DFT results

Compound & Space group & System & Method & Remark & Frequency of the lowest Γ-point optical mode (negative values denote imaginary frequencies) [cm-1] \\
\hline
La$_2$FeCdO$_6$ & R$\bar{3}$ & - & PET-OMat-S (machine-learned potential) & - & 93.73 \\
RhAg2Cu3 & P3m1 & - & MACE-MPA-0 (machine-learned potential) & - & 42.39 \\
KNa$_5$As$_2$ & Immm & - & DFT (PBEsol) & - & 50.65 \\
PtNi$_2$CuAl$_4$ & P4mm & - & MACE-MPA-0 (machine-learned potential) & - & 65.22 \\
AgAuCdSiSe4 & I-4 & - & optB88-vdW & - & -30.25 \\
TiAg2Al & P4/mmm & on the lattice of TiCu2Al & EAM (force field) & doubtful: it relaxed to a cell whose proportions differ from the given one's by over 8% & 118.5 \\
Sc$_4$SeS$_2$ & R$\bar{3}$m & - & rVV10 & - & 85.93 \\
Ta$_4$VFe$_5$ & P4/mmm & - & DFT (PBEsol) & - & 46.34 \\
Y$_5$InN$_6$ & P2/m & - & PET-MAD-S 1.6 (machine-learned potential) & - & 87.07 \\
LaPtAuCd$_2$ & P4/nmm & - & PET-MAD-S 1.6 (machine-learned potential) & - & 39.50 \\
IrNi5CuAg & Immm & - & MACE-MPA-0 (machine-learned potential) & - & 46.50 \\
FeGe$_2$SeTe$_2$ & Immm & - & PET-OMat-S (machine-learned potential) & not the ground state & -117.0 \\
ScTa$_5$ & C2/m & - & MACE-MPA-0 (machine-learned potential) & - & 58.74 \\
SrCaFeGeO6 & F-43m & - & CHGNet 0.3.0 (machine-learned potential) & - & -155.8 \\
CsKLaBiS4 & P2/m & - & PET-OMat-S+D3(BJ) (machine-learned potential) & - & 35.38 \\
NiPt$_2$Cu$_3$ & Pmmm & - & r2SCAN meta-GGA & - & -98.03 \\